DFT results

Calculations on Y3IrPdAgIn3 (P3) with HISS yield a N(E) within ~0.4 eV of EF of 0.399 states/eV per atom.
Calculations on La2Sc2BiSb (I4mm) with vdW-DF-cx yield a N(E) within ~0.4 eV of EF of 1.382 states/eV per atom.
Calculations on the v_Zr (q = 0) defect (site 4 of 4) in HfZr4Se7Te3 (P3m1) (45 atoms per supercell) with HSE03 yield a N(E) within ~0.4 eV of EF of 0.283 states/eV per atom.
Calculations on the As_Ge defect (4-fold site) in BaIrGe3 (I4mm) (site fraction 1/15) with r2SCAN+rVV10 yield a N(E) within ~0.4 eV of EF of 0.345 states/eV per atom.
With DFT (PBEsol), we obtain for the Si_Ge defect in Ni5CuGe2 (Pbam) (site fraction 1/8) a N(E) within ~0.4 eV of EF of 0.499 states/eV per atom.
Calculations on PtCu3Al (R3m) with HSE06 hybrid DFT yield a N(E) within ~0.4 eV of EF of 0.317 states/eV per atom.
With r2SCAN meta-GGA, we obtain for a neutral B interstitial in La2Rh3Ge (R-3m) (24-atom cell) a N(E) within ~0.4 eV of EF of 0.510 states/eV per atom.
With BEEF-vdW, we obtain for Y4RuIr (C2/c) a N(E) within ~0.4 eV of EF of 0.838 states/eV per atom.
Calculations on the Bi_Sn defect (site 2 of 4) in Sn4GeSi7 (P1) (site fraction 1/12) with GAM yield a N(E) within ~0.4 eV of EF of 0.148 states/eV per atom.
Calculations on the Cu_Cr defect in MgCrPd6 (Pmmm) (site fraction 1/4) with HSE06 hybrid DFT yield a N(E) within ~0.4 eV of EF of 0.532 states/eV per atom, a total spin magnetic moment of the cell of 0.075 μB and a maximum site-projected spin moment of 3.802 μB.
With optB88-vdW, we obtain for epsilon-TiO a N(E) within ~0.4 eV of EF of 0.245 states/eV per atom.
Calculations on a neutral C interstitial in MgCu9In2 (C2/m) (36-atom cell) with HSE06 hybrid DFT yield a N(E) within ~0.4 eV of EF of 0.264 states/eV per atom.
With DFT (PBEsol), we obtain for CaRu4Sn6 (I-42m) a N(E) within ~0.4 eV of EF of 0.697 states/eV per atom.
Calculations on InSb-IV (Cmcm) with r2SCAN-L yield a N(E) within ~0.4 eV of EF of 0.331 states/eV per atom.
With N12, we obtain for the Au_Pd defect (site 1 of 5) in MgHf3Pd12 (P4/mmm) (site fraction 1/24) (remark: doubtful) a N(E) within ~0.4 eV of EF of 0.239 states/eV per atom.
Calculations on the Pb_Sn defect (site 1 of 2) in Mg2Sn5 (P4/mbm) (x_Pb = 10%) with DFT (PBEsol) (remark: doubtful) yield a N(E) within ~0.4 eV of EF of 0.469 states/eV per atom.